DFT results

HSE12s predicts that Ti₈Re (space group I4/mmm) has an electronic density of states near the Fermi level (within about 0.2 eV) of 1.387 states/eV per atom. vdW-DF3-opt2 gives cobalt monoselenide (space group I4/m) an electronic density of states near the Fermi level (within about 0.2 eV) of 0.781 states/eV per atom. LDA gives CaPt2As (space group I-42d) (on the lattice of BaPt2As) an electronic density of states near the Fermi level (within about 0.2 eV) of 0.404 states/eV per atom. HSE12s+SOC predicts that Sc4AsSe3 (space group I4/mmm) has an electronic density of states near the Fermi level (within about 0.2 eV) of 0.378 states/eV per atom. LDA+SOC predicts that Rh₄PtSi₂ (space group R3̄m) (in the unit cell of Rh₄NiSi₂) has an electronic density of states near the Fermi level (within about 0.2 eV) of 0.613 states/eV per atom. LAK predicts that dimagnesium germanide (space group P4/nmm) has an electronic density of states near the Fermi level (within about 0.2 eV) of 0.265 states/eV per atom and an energy relative to the Fm3̄m phase of 121.0 meV atom⁻¹. HSE gives Ru₂FeAl (space group Fm3̄m) (under biaxial strain of +1.6% in the (110) plane) (remark: not the ground state) an electronic density of states near the Fermi level (within about 0.2 eV) of 0.572 states/eV per atom, a spin polarization near the Fermi level of 67.03 % and a largest on-site spin moment of 3.430 μB. GGA-PBEsol gives Ti₅Mn₄Co (space group P4/mmm) an electronic density of states near the Fermi level (within about 0.2 eV) of 0.956 states/eV per atom. r²SCAN predicts that TaW₂Ti₄Nb₂ (space group C2/m) has an electronic density of states near the Fermi level (within about 0.2 eV) of 1.330 states/eV per atom. r²SCAN predicts that TiNiCo2 (space group P4/mmm) (on the lattice of TiRhCo2) (remark: doubtful) has an electronic density of states near the Fermi level (within about 0.2 eV) of 0.551 states/eV per atom, a ⟨v_F⟩ of 3.021 10⁵ m/s, a spin polarization near the Fermi level of -86.31 %, a shear modulus (VRH average) of 84.50 GPa, a polycrystalline Young's modulus (Hill) of 213.1 GPa and a C11 of 242.2 GPa. HSE predicts that CaRhSe₃ (space group Cmcm) has an electronic density of states near the Fermi level (within about 0.2 eV) of 0.292 states/eV per atom. HSE gives ZrNi₂Cd₃ (space group P6/mmm) (in the unit cell of ZrNi₂Zn₃) an electronic density of states near the Fermi level (within about 0.2 eV) of 0.448 states/eV per atom and a largest on-site spin moment of 0.000 μB. GGA-PBEsol gives AuInSSe (space group P4mm) an electronic density of states near the Fermi level (within about 0.2 eV) of 0.227 states/eV per atom. TPSS gives HfTa₄C₃N (space group Cm) (under uniaxial strain of +0.5% in the [100] direction) an electronic density of states near the Fermi level (within about 0.2 eV) of 0.430 states/eV per atom. r²SCAN gives Ir₅Pt (space group Cmmm) an electronic density of states near the Fermi level (within about 0.2 eV) of 0.995 states/eV per atom. SCAN predicts that U₂Ta (space group P6/mmm) has an electronic density of states near the Fermi level (within about 0.2 eV) of 1.539 states/eV per atom and a ⟨v_F⟩ of 2.115 10⁵ m/s. LDA predicts that ordered Cd₀.₄Hg₀.₆S₀.₄Te₀.₆ (space group Imm2) (P = 6 GPa) has an electronic density of states near the Fermi level (within about 0.2 eV) of 0.346 states/eV per atom. r²SCAN gives vanadium(II) selenide (space group P6₃/mmc) (+2.4% strain along the [11̄00] axis, no transverse cell relaxation) (remark: not the ground state) an electronic density of states near the Fermi level (within about 0.2 eV) of 0.068 states/eV per atom, a spin polarization near the Fermi level of 40.38 %, a largest on-site spin moment of 2.730 μB, a ΔE vs. the undeformed cell of 4.503 meV atom⁻¹ and a uniaxial stress (+ tensile, − compressive) of 3.106 GPa. r2SCAN+D3(BJ) predicts that AlBN₂ (space group P2₁/m) has an electronic density of states near the Fermi level (within about 0.2 eV) of 0.166 states/eV per atom. LDA predicts that TiPt₇ (space group I4/mmm) has an electronic density of states near the Fermi level (within about 0.2 eV) of 0.948 states/eV per atom. LDA predicts that InAl₄N₂As₃ (space group R3m) (in the unit cell of InGa₄N₂As₃) has an electronic density of states near the Fermi level (within about 0.2 eV) of 0.072 states/eV per atom. HSE predicts that tin ditelluride (space group P6₃mc) (-3% equibiaxial strain in (0001), other strain components zero) (remark: doubtful) has an electronic density of states near the Fermi level (within about 0.2 eV) of 0.242 states/eV per atom. WC gives ScPt₆Ag (space group P4/mmm) an electronic density of states near the Fermi level (within about 0.2 eV) of 0.951 states/eV per atom. r2SCAN+D3(BJ)-ATM predicts that IrSnTe4 (space group P2/m) has an electronic density of states near the Fermi level (within about 0.2 eV) of 0.333 states/eV per atom. TPSS gives VRe (space group P21/m) an electronic density of states near the Fermi level (within about 0.2 eV) of 0.580 states/eV per atom and a ⟨v_F⟩ of 5.324 10⁵ m/s. GGA-PBEsol gives Y₃Rh₂LiIn₃ (space group P6̄2m) an electronic density of states near the Fermi level (within about 0.2 eV) of 0.585 states/eV per atom. SCAN+rVV10 predicts that TaMoSi₃C₅ (space group R3m) has an electronic density of states near the Fermi level (within about 0.2 eV) of 0.348 states/eV per atom. SCAN+rVV10 predicts that Ti2AuAl (space group I4/mmm) has an electronic density of states near the Fermi level (within about 0.2 eV) of 1.181 states/eV per atom and a ⟨v_F⟩ of 3.282 10⁵ m/s. HSEsol gives WNi₅Al₄ (space group P4/mmm) an electronic density of states near the Fermi level (within about 0.2 eV) of 0.423 states/eV per atom. r²SCAN predicts that Mn3Ni5 (space group Cmmm) (+2% uniaxial strain along [010], other dimensions held) has an electronic density of states near the Fermi level (within about 0.2 eV) of 0.447 states/eV per atom, a spin polarization near the Fermi level of -31.49 % and a largest on-site spin moment of 3.668 μB. LDA gives SrMgPd2Si2 (space group P-3m1) an electronic density of states near the Fermi level (within about 0.2 eV) of 0.419 states/eV per atom. r2SCAN+rVV10 predicts that YRh2Al2 (space group I4/mmm) has an electronic density of states near the Fermi level (within about 0.2 eV) of 0.474 states/eV per atom.